Calculated properties

[HSE06] cristobalite-type NOP (I212121), As_P center, substitution level 1/12: calculated width of the largest electronic gap close to EF = 5.939 eV, calculated energy gap between occupied and unoccupied states = 5.939 eV
[PBEsol] AsC2Hf4S (P-6m2): bulk elastic modulus = 185 GPa
[r²SCAN] La3AuAg3 (Imm2), (100) surface, 7.4 Å film: surface formation energy = 0.90 J/m²
[LDA] Ag2F4ORuS (Cm) (remark: doubtful: it includes the strain energy of another functional's geometry): formation energy from the elements = -1.07 eV per atom
[LDA] SeTa2 (P4/nmm): electronic density of states near the Fermi level (within about 0.4 eV) = 0.602 states/eV per atom
[HSE06] C2La3Si2 (I4/mmm), (100) face, 3.8 Å thick film: work function φ = 2.33 eV
[MACE-MPA-0 (machine-learned potential)] ordered Zn0.75Cd0.25Se2 (R-3): G_Hill = 21.25 GPa, VRH Young's modulus = 56.46 GPa, maximum zone-centre vibrational frequency of the computational cell = 252.7 cm⁻¹, mixing enthalpy with respect to Pa-3 CdSe2 and Pa-3 ZnSe2 = 4.945 meV atom⁻¹, isotropic Poisson ratio (VRH) = 0.328, longitudinal sound speed in the polycrystalline material = 3.821 km s⁻¹
[HSE06] AsIn5P3Sb (Cm), O_i^{×} center, 30-atom supercell: greatest distance moved by any host atom = 0.604 angstrom
[r²SCAN] B2CoLaRu (I-4m2), Va_La^{×} center, 25-atom supercell: avg. 1NN radial relaxation around the defect (+ outward, − inward) = 0.052 angstrom, greatest distance moved by any host atom = 0.243 angstrom
[PBEsol] O6Ru2Zn (P42/mnm): electronic density of states near the Fermi level (within about 0.4 eV) = 0.571 states/eV per atom, G_Hill = 81.46 GPa, VRH Young's modulus = 217.7 GPa, second-order elastic constant C11 = 251.9 GPa, second-order elastic constant C12 = 202.3 GPa, second-order elastic constant C13 = 174.5 GPa
[r²SCAN+rVV10] C2CsPtRb (P3m1), Va_Cs^{×} center, 30-atom cell, chemical potentials of the pure elements: formation energy = 2.22 eV
[HSE06] A15 V3Ir (Pm-3n), Li substituting for Ir, 1 in 8: electronic density of states near the Fermi level (within about 0.4 eV) = 0.508 states/eV per atom
[LDA] Cd2MgSe6Zn3 (Cm) (remark: doubtful: it includes the strain energy of another functional's geometry): formation energy from the elements = -0.69 eV per atom
[optB88-vdW] Ag4Au5 (I4/mmm), Hg_Au center (next to 4 Ag and 8 Au), substitution level 1/15 (remark: doubtful: it includes the strain energy of another functional's geometry): substitution energy = 0.38 eV
[HSE06] ordered W0.875Mo0.125 (R-3m), Nb_Mo center, substitution level 1/4 (remark: doubtful): substitution energy = -0.50 eV
[PBEsol] NiPd2 (C2/m): electronic density of states near the Fermi level (within about 0.2 eV) = 1.559 states/eV per atom, spin polarization near the Fermi level = -69.45 %, G_Hill = 53.90 GPa, VRH Young's modulus = 148.6 GPa, largest local spin magnetic moment μ_spin = 0.897 μ_B, isotropic Poisson ratio (VRH) = 0.378